First-principles data

Compound; Space group; Case; Functional; Remark; Result
N on Se's site beside N on Se's site in the same plane in free-standing monolayer 2H-WSe2; -; -; dielectric-dependent range-separated hybrid r2SCAN; -; "most positive thermodynamically stable charge 0.00 e; minimum stable defect charge q_min -2 e"
C; Fd-3m; Cu on C's site; HSE06; this method missed its lab check; "highest stable defect charge state 1 e; lowest stable charge state q -2 e"
4H-SiC; P6₃mc, no. 186; La substitutional on C (LaC), on the 2b site with 4 Si neighbours at a mean 1.88 Å; DD-RSH-CAM; "a further charge may be stable; this method missed its lab check"; "highest stable defect charge state 5 e; lowest stable charge state q -1 e"
tetragonal perovskite PbTiO₃; -; C substitutional on O (CO), on the 2c site with 2 Ti neighbours at a mean 1.97 Å; r2SCAN with HSE06 band edges; a further charge may be stable; "highest stable defect charge state 4 e; lowest stable charge state q -2 e"
beta-Ga₂O₃; -; Mg substitutional on Ga (MgGa), on the 4i site with 6 O neighbours at a mean 2.00 Å; r2SCAN with HSE06 band edges; "a further charge may be stable; this method missed its lab check"; "highest stable defect charge state 0.00 e; lowest stable charge state q -1 e"
2H-WS₂; P6₃/mmc, no. 194; La substitutional on W (LaW); r2SCAN+rVV10 with HSE06 band edges; this method missed its lab check; highest stable defect charge state 0.00 e
bixbyite In₂O₃; Ia3̄, no. 206; Ni substitutional on In (NiIn), on the 8a site with 6 O neighbours at a mean 2.18 Å; DD-RSH-CAM; this method missed its lab check; "highest stable defect charge state 1 e; lowest stable charge state q -1 e"
tausonite (SrTiO₃); -; Mo interstitial (Moᵢ); HSE06; "a lower state may be missing; a further charge may be stable; this method missed its lab check"; "highest stable defect charge state 6 e; lowest stable charge state q 0.00 e"
GaAl₇N₈; Cm, no. 8; Ti substitutional on Ga (TiGa), an ordered alloy; r2SCAN with HSE06 band edges; this method missed its lab check; "highest stable defect charge state 1 e; lowest stable charge state q -1 e"
rhombohedral YOF; -; As substitutional on Y (AsY); HSE06; -; "highest stable defect charge state 2 e; lowest stable charge state q -2 e"
ScAl₇N₈; Cm, no. 8; Mo substitutional on Al (MoAl), an ordered alloy, on the 2a site with 4 N neighbours at a mean 1.91 Å; HSE06; -; highest stable defect charge state 3 e
alpha-GeTe; R3m, no. 160; Mg interstitial (Mgᵢ); r2SCAN+rVV10 with HSE06 band edges; "a further charge may be stable; a lower state may be missing; this method missed its lab check"; "highest stable defect charge state 2 e; lowest stable charge state q 0.00 e"